First-principles data

TaRuB [Pmma]
functional: DFT (r2SCAN)
heat of formation: -0.67 eV atom⁻¹

ClLaSe [Pnma, no. 62]
functional: r²SCAN+D3
heat of formation: -2.61 eV atom⁻¹

LaO₃Pt [P2₁/c, no. 14]
functional: DFT (r2SCAN)
heat of formation: -2.19 eV atom⁻¹

HfMo [Pm3̄m, no. 221]
functional: DFT-PBE
heat of formation: 0.04 eV atom⁻¹

Mn3Sb2 [P42/mcm]
functional: r²SCAN+rVV10
heat of formation: -0.11 eV atom⁻¹

BrGeO₃Sb [R3m, no. 160]
functional: r²SCAN+rVV10
heat of formation: -1.33 eV atom⁻¹

Li₂MnNiO₄ [P2/m, no. 10]
functional: r²SCAN+U
heat of formation: -1.92 eV atom⁻¹

silver ferrite [Pna2₁, no. 33]
functional: r²SCAN+U
heat of formation: -1.08 eV atom⁻¹

BeMnSiO4 [I212121]
functional: r²SCAN+U
heat of formation: -2.72 eV atom⁻¹

Co₄Fe₅Ge₃O₁₆ [Cm, no. 8]
functional: DFT (r2SCAN)
heat of formation: -1.52 eV atom⁻¹

Cr₃FeMn₂O₈ [R3̄m, no. 166]
functional: r²SCAN+U
heat of formation: -2.21 eV atom⁻¹

ReTi₅V₂ [I4/mmm, no. 139]
functional: DFT (r2SCAN)
heat of formation: -0.13 eV atom⁻¹

CuCrF6 [R-3]
functional: r²SCANh
heat of formation: -2.46 eV atom⁻¹

Co₄NiRh [Amm2, no. 38]
functional: DFT (r2SCAN)
heat of formation: 0.00 eV atom⁻¹

Cs₂F₉Tl₇ [R3, no. 146]
functional: DFT (r2SCAN)
heat of formation: -2.06 eV atom⁻¹

Li2Ca5B2N6 [P2/m]
functional: DFT (r2SCAN)
heat of formation: -1.11 eV atom⁻¹

Br₃PbTl [Cmcm, no. 63]
functional: r²SCAN+rVV10
heat of formation: -1.02 eV atom⁻¹

CuLaP₂Zn [P2₁/m, no. 11]
functional: DFT-PBE
heat of formation: -0.81 eV atom⁻¹

NiMn2O4 [Fdd2]
functional: r²SCAN+U+rVV10
heat of formation: -1.73 eV atom⁻¹

CuMg₂ [P6₂22, no. 180]
functional: DFT (r2SCAN)
heat of formation: -0.10 eV atom⁻¹
measured: CuMg2 (orthorhombic, Fddd): formation enthalpy -29.5 kJ/mol (298 K)

Ag₂AsO₆Rh [P1̄, no. 2]
functional: DFT (r2SCAN)
heat of formation: -0.74 eV atom⁻¹

RbNa3SnO3 [P21]
functional: DFT (r2SCAN)
heat of formation: -1.47 eV atom⁻¹

As₂MnO₄ [P2₁, no. 4]
functional: r²SCAN+U
heat of formation: -1.59 eV atom⁻¹

rhombohedral lead metaniobate [R3m, no. 160]
functional: hybrid DFT (HSE06)
heat of formation: -2.44 eV atom⁻¹

O₆Ra₂TaY [Fm3̄m, no. 225]
functional: r²SCANh
heat of formation: -3.42 eV atom⁻¹

AgLi₂NbO₄ [Cmcm, no. 63]
functional: DFT (r2SCAN)
heat of formation: -2.15 eV atom⁻¹

Ag₂Cs₄F₁₃ [C2/m, no. 12]
functional: r²SCAN+rVV10
heat of formation: -1.95 eV atom⁻¹

manganese(III) fluoride [Fmmm, no. 69]
functional: r²SCAN+U
heat of formation: -2.64 eV atom⁻¹
measured: MnF3 (C2/c): formation enthalpy -1071 kJ/mol (298.15 K)

CoO₄Ta [C2/m, no. 12]
functional: r²SCAN+U
heat of formation: -2.31 eV atom⁻¹

Al3V5O12 [P1]
functional: r²SCAN+U
heat of formation: -2.81 eV atom⁻¹

AgKS [P4/nmm, no. 129]
functional: HSEsol
heat of formation: -0.73 eV atom⁻¹

Pd₃Sb [I4/mmm, no. 139]
functional: DFT (r2SCAN)
heat of formation: -0.38 eV atom⁻¹